- amorphous HfO₂ with 6.7 OH/nm², tricarbonyl(trimethylenemethane)ruthenium adsorbed on a full inhibitor layer of butanethiol (bound by BuSH + OH* → C4H9S* + H2O; 3.3 per nm²), 1.19 nm² surface unit cell: transition-state theory on ωB97M-V//r²SCAN+rVV10 (remark: not checked against measurements; one patch of a glass that a learned potential made; with estimated vibrations) Arrhenius parameter Ea of molecular desorption at 250 °C 0.67 eV, common logarithm of k_des in s⁻¹ for the molecularly adsorbed species leaving intact at 150 °C 9.5, common logarithm of k_des in s⁻¹ for the molecularly adsorbed species leaving intact at 250 °C 11.1, common logarithm of k_des in s⁻¹ for the molecularly adsorbed species leaving intact at 350 °C 12.1
- clean TiN(100) surface, bis(ethylbenzene)molybdenum adsorbed on a full inhibitor layer of acetylacetone (enol) (bound by Hacac → C5H7O2* + ½ H2; 3.4 per nm²), 1.78 nm² surface unit cell: transition-state theory on optB88-vdW//r²SCAN+rVV10 (remark: not checked against measurements; with estimated vibrations) Arrhenius parameter Ea of molecular desorption at 250 °C 0.77 eV, common logarithm of k_des in s⁻¹ for the molecularly adsorbed species leaving intact at 150 °C 9.2, common logarithm of k_des in s⁻¹ for the molecularly adsorbed species leaving intact at 250 °C 11.0, common logarithm of k_des in s⁻¹ for the molecularly adsorbed species leaving intact at 350 °C 12.2
- methylated a-SiO₂ (SiOCH model) with 2.8 Si-CH₃ and 1.4 OH per nm², PCl3 adsorbed, 1.45 nm² surface unit cell: transition-state theory on ωB97M-V//r²SCAN+rVV10 (remark: not checked against measurements; one patch of a glass that a learned potential made; the slab may have a lower form) Arrhenius parameter Ea of molecular desorption at 250 °C 0.46 eV, common logarithm of k_des in s⁻¹ for the molecularly adsorbed species leaving intact at 150 °C 10.6, common logarithm of k_des in s⁻¹ for the molecularly adsorbed species leaving intact at 250 °C 11.7, common logarithm of k_des in s⁻¹ for the molecularly adsorbed species leaving intact at 350 °C 12.4, common logarithm of k_des in s⁻¹ for the molecularly adsorbed species leaving intact at 450 °C 12.8
- amorphous Al₂O₃ with 7.2 OH/nm², MoO2Cl2 adsorbed on a full inhibitor layer of (dimethylamino)trimethylsilane (bound by SiMe3(NMe2) + H* → SiC3H9* + C2H7N; 2.7 per nm²), less one molecule per cell,, 1.11 nm² surface unit cell: transition-state theory on optB88-vdW//r²SCAN+rVV10 (remark: not checked against measurements; one patch of a glass that a learned potential made; the slab has a lower form; with estimated vibrations) Arrhenius parameter Ea of molecular desorption at 400 °C 1.48 eV, common logarithm of k_des in s⁻¹ for the molecularly adsorbed species leaving intact at 250 °C 3.1, common logarithm of k_des in s⁻¹ for the molecularly adsorbed species leaving intact at 400 °C 6.3, common logarithm of k_des in s⁻¹ for the molecularly adsorbed species leaving intact at 550 °C 8.3
- Mo(110) (clean surface), MoO2Br2 adsorbed on a full inhibitor layer of acetic acid (bound by AcOH → C2H3O* + O* + ½ H2; 3.9 per nm²), 1.54 nm² surface unit cell: transition-state theory on optB88-vdW//r²SCAN+rVV10 (remark: not checked against measurements; with estimated vibrations) Arrhenius parameter Ea of molecular desorption at 400 °C 1.79 eV, common logarithm of k_des in s⁻¹ for the molecularly adsorbed species leaving intact at 250 °C 0.9, common logarithm of k_des in s⁻¹ for the molecularly adsorbed species leaving intact at 400 °C 4.8, common logarithm of k_des in s⁻¹ for the molecularly adsorbed species leaving intact at 550 °C 7.2
- W(110) (clean surface), MoCl5 adsorbed on a full inhibitor layer of butyl(dimethylamino)dimethylsilane (bound by SiMe2(nBu)(NMe2) → SiC8H20N* + ½ H2; 2.0 per nm²), 1.48 nm² surface unit cell: transition-state theory on rev-vdW-DF2//r²SCAN+rVV10 (remark: not checked against measurements; its electronic state is in doubt; the inhibitors move aside, over an unknown barrier; with estimated vibrations) Arrhenius parameter Ea of molecular desorption at 400 °C 5.20 eV, common logarithm of k_des in s⁻¹ for the molecularly adsorbed species leaving intact at 250 °C -31.4, common logarithm of k_des in s⁻¹ for the molecularly adsorbed species leaving intact at 400 °C -20.2, common logarithm of k_des in s⁻¹ for the molecularly adsorbed species leaving intact at 550 °C -13.1
- amorphous Si₃N₄ surface with 4.3 NH₂ nm⁻² and 4.3 NH nm⁻², MoOF4 adsorbed on a full inhibitor layer of acetylacetone (enol) (bound by Hacac + NH2* → C5H7O2* + NH3; 3.4 per nm²), 1.16 nm² surface unit cell: transition-state theory on rev-vdW-DF2//r²SCAN+rVV10 (remark: not checked against measurements; one patch of a glass that a learned potential made; the slab has a lower form; with estimated vibrations) Arrhenius parameter Ea of molecular desorption at 400 °C 1.02 eV, common logarithm of k_des in s⁻¹ for the molecularly adsorbed species leaving intact at 250 °C 6.1, common logarithm of k_des in s⁻¹ for the molecularly adsorbed species leaving intact at 400 °C 8.3, common logarithm of k_des in s⁻¹ for the molecularly adsorbed species leaving intact at 550 °C 9.6
- bare Ru(0001), RuO4 adsorbed on a full inhibitor layer of benzotriazole (bound by benzotriazole → C6H5N3*; 1.9 per nm²), less one molecule per cell,, 1.57 nm² cell: transition-state theory on r²SCAN+rVV10 (remark: not checked against measurements; with estimated vibrations) Arrhenius parameter Ea of molecular desorption at 250 °C 4.43 eV, log10 of the desorption prefactor of the molecularly adsorbed species in s⁻¹ at 250 °C 17.7, common logarithm of k_des in s⁻¹ for the molecularly adsorbed species leaving intact at 150 °C -35.1, common logarithm of k_des in s⁻¹ for the molecularly adsorbed species leaving intact at 250 °C -25.0, common logarithm of k_des in s⁻¹ for the molecularly adsorbed species leaving intact at 350 °C -18.2
- bare Cu(111), Si2Cl6 adsorbed, 0.88 nm² cell: transition-state theory on r²SCAN+rVV10 (remark: a lower, reacted state exists) Arrhenius parameter Ea of molecular desorption at 250 °C 0.57 eV, log10 of the desorption prefactor of the molecularly adsorbed species in s⁻¹ at 250 °C 16.9, common logarithm of k_des in s⁻¹ for the molecularly adsorbed species leaving intact at 150 °C 10.2, common logarithm of k_des in s⁻¹ for the molecularly adsorbed species leaving intact at 250 °C 11.5, common logarithm of k_des in s⁻¹ for the molecularly adsorbed species leaving intact at 350 °C 12.4, common logarithm of k_des in s⁻¹ for the molecularly adsorbed species leaving intact at 450 °C 13.0
- Cu2O(100) with 5.6 bridging OH per nm² (a model of copper's native oxide), WCl5 adsorbed, 1.43 nm² cell: transition-state theory on rev-vdW-DF2//r²SCAN+rVV10 (remark: not checked against measurements; a lower, reacted state exists; an electron probably moves on adsorption; includes a rearrangement of the surface) Arrhenius parameter Ea of molecular desorption at 250 °C 1.45 eV, common logarithm of k_des in s⁻¹ for the molecularly adsorbed species leaving intact at 150 °C 0.3, common logarithm of k_des in s⁻¹ for the molecularly adsorbed species leaving intact at 250 °C 3.7, common logarithm of k_des in s⁻¹ for the molecularly adsorbed species leaving intact at 350 °C 5.9, common logarithm of k_des in s⁻¹ for the molecularly adsorbed species leaving intact at 450 °C 7.5